DFT results

| formula | space group | system | theory | remark | result |
|---|---|---|---|---|---|
| α-Ga2O3 | R-3c | interstitial Ar | DD-RSH-CAM | the carriers may be the host's own; a lower state may be missing; the guest may have taken a host atom's site; a further charge may be stable; this method missed its lab check | highest thermodynamically stable charge state 4 e |
| ZrSiO4 | I41/amd | Pb on Zr's site | HSE06 | a charge may not be stable; a further charge may be stable | highest thermodynamically stable charge state 0.00 e |
| cristobalite-like GeSe2 | I-42d | interstitial Au | DD-RSH-CAM | a lower state may be missing; a further charge may be stable; this method missed its lab check | highest thermodynamically stable charge state 1 e; lowest stable charge state 0.00 e |
| BN | F-43m | K on B's site | HSE06 | - | highest thermodynamically stable charge state 2 e; lowest stable charge state -2 e |
| wurtzite CdS | P63mc | Pb on Cd's site | DD-RSH-CAM | a further charge may be stable | highest thermodynamically stable charge state 2 e; lowest stable charge state 0.00 e |
| 1T-HfS2 | P-3m1 | potassium interstitial (K_i) | HSE06 | a lower state may be missing; this method missed its lab check | highest thermodynamically stable charge state 1 e; lowest stable charge state 0.00 e |
| ordered Hf0.5Zr0.5O2 | P-1 | arsenic-on-oxygen substitution (AsO), ordered alloy, 2i site coordinated by 1 Hf, 2 Zr and 1 O, mean distance 2.20 Å | DD-RSH-CAM | a further charge may be stable; this method missed its lab check | highest thermodynamically stable charge state 7 e |
| wurtzite CdSe | P63mc | beryllium-on-cadmium substitution (BeCd) | DD-RSH-CAM | a charge may not be stable; a further charge may be stable | highest thermodynamically stable charge state 2 e; lowest stable charge state 0.00 e |
| ordered GeSe0.25S0.75 | P-1 | arsenic-on-selenium substitution (AsSe), ordered alloy | DD-RSH-CAM | this method missed its lab check | highest thermodynamically stable charge state 0.00 e; lowest stable charge state -1 e |
| Al4Sb3As | P-43m | Sn on Al's site, an ordered alloy | DD-RSH-CAM | a further charge may be stable; this method missed its lab check | highest thermodynamically stable charge state 1 e; lowest stable charge state 0.00 e |
| tetragonal PbTiO3 | - | palladium-on-titanium substitution (PdTi) | r2SCAN with HSE06 band edges | a further charge may be stable | highest thermodynamically stable charge state 0.00 e; lowest stable charge state -4 e |
| ferroelectric LiTaO3 | - | platinum-on-lithium substitution (PtLi) | HSE06 | a charge may not be stable; a further charge may be stable; the carriers may be the host's own | highest thermodynamically stable charge state 6 e |
| rhombohedral YOF | R-3m | Er on Y's site | DD-RSH-CAM | the carriers may be the host's own; a further charge may be stable | highest thermodynamically stable charge state 0.00 e |
| ordered Mg0.25Zn0.75Se | P-43m | barium-on-zinc substitution (BaZn), ordered alloy | r2SCAN with HSE06 band edges | a further charge may be stable | highest thermodynamically stable charge state 1 e; lowest stable charge state 0.00 e |
| ordered In0.5Al0.5P | P-4m2 | strontium-on-indium substitution (SrIn) | HSE06 | a charge may not be stable; not checked against measurements | highest thermodynamically stable charge state 2 e |
| sphalerite ZnSe | - | iodine-on-selenium substitution (ISe) | HSE06 | a further charge may be stable; this method missed its lab check | highest thermodynamically stable charge state 1 e; lowest stable charge state 0.00 e |